First-principles data

Calculations on N at the coincidence interface of Rh(111) with N-terminated WC-type TaN(0001) (area per solute 1.00 nm², supercell with 16:13 surface cells, rotation angle 13.9°, in-plane strains in TaN of 1.5% and 1.5%) with r2SCAN meta-GGA (remark: this method missed its lab check; an idealized interface, with no sites tried inside the TaN; the host has moments that may be an artifact; the fracture surfaces are metastable) yield a free-surface minus interface segregation energy per solute atom (Rice-Wang, negative = embrittling), with the solute on the Rh fracture surface of -1.62 eV and an areal change in interface separation energy caused by the solute, solute left on the Rh surface of -0.26 J m⁻².
With LAK on r2SCAN geometries, we obtain for a Ga atom (bonded to 4 O; to 5 O without the defect; 2.77 Å from the defect) at interstitial H (charge -1; as a hydroxyl; nearest metals In at 2.6 Å, Ga at 2.6 Å, In at 2.7 Å, Ga at 2.8 Å and In at 2.8 Å) in In-Ga-Zn oxide (amorphous, 2:3:1 metal atomic ratio) (remark: such values missed their lab check; a learned potential made the glass; metals trap two of the electrons, and in HSE06 such forms are almost never as stable as charge +1; includes a lasting rearrangement of the glass) a quadrupole interaction constant C_Q of the ⁷¹Ga nucleus of 26.0 MHz.
With HISS, we obtain for F on O's site next to interstitial H in HfZrO4 (Pc) (on the O site with 1 Hf + 2 Zr neighbours at a mean 2.11 Å, net spin 1 μB at charge +1 and 0 μB at charge 0, in a metastable form at charge 0) (remark: one charge is never the lowest (negative U); such values missed their lab check) a Franck–Condon energy EFC in final charge state +1, from the ground-state geometry of initial charge state 0 of 1.45 eV, a SHR in charge state +1, from the geometry of charge state 0 of 52, an effective phonon energy at charge +1, +1/0 configuration coordinate of 24 meV and an effective phonon energy at charge 0, +1/0 configuration coordinate of 28 meV.
With HSE06 hybrid DFT, we obtain for the nickel interstitial in monoclinic As₂Te₃ (chemical potentials referenced to the elemental phases) (remark: a lower state may be missing; a hybrid suits this metal reservoir poorly; not checked against measurements) a formation energy with the Fermi level at midgap of 0.09 eV, a lowest-formation-energy charge state at midgap of 0.00 e, a charge-state +1 formation energy (EF at the VB maximum) of -0.12 eV and a charge-state 0 formation energy (EF at the VB maximum) of 0.09 eV.
Calculations on vacancy-mediated platinum diffusion in NbC (Fm3̄m) (on the C sublattice, in a pair with one C vacancy) with PBEsol on r2SCAN geometries (remark: the same calculation in r2SCAN missed its lab check; the ideal crystal is unstable in this method) yield an extrinsic diffusion activation energy (fixed vacancy concentration) of 3.05 eV.
Calculations on [Hf(C₇H₃NO₄)(OH)₂(H₂O)₂](aq) (pentagonal bipyramidal, singlet, ligand bound by 2 carboxyl O and 1 ring N; ligand, in any protonation state: dipicolinate) with B3LYP-D4/C-PCM with no outer waters yield a minimum Hf–O_carboxyl bond distance of 2.191 Å, a longest bond distance between Hf and a carboxyl O of the ligand of 2.227 Å, a bond distance from Hf to the endocyclic N atom of the ligand of 2.338 Å, a shortest hafnium–hydroxide bond length of 1.988 Å, a longest Hf–OH bond of 2.041 Å and a Hf–OH₂ distance of 2.290 Å.
Calculations on Al on Ti's site next to interstitial H in rutile TiO2 (P42/mnm) (charge 0) with r2SCAN meta-GGA yield a Bader charge on a single Ti atom at 3.7 Å from the defect centre of 2.35 e and a Bader charge on a single O atom at 4.3 Å from the defect centre of -1.15 e.
With r2SCAN on r2SCAN+rVV10 geometries, we obtain for the adsorbed product of the step O-InMe2* + H2O → O-InMe(OH)* + CH4 (earlier: InMe3 binds at O-H and loses Me as CH4) on hydroxylated rutile SnO2(110), with 4.7 terminal OH and 4.7 bridging OH per nm² (coverage 0.78 per nm²) (remark: the product may have lower forms) a vacuum-level shift upon adsorption (vs. the adsorbate-free surface) of -0.66 eV.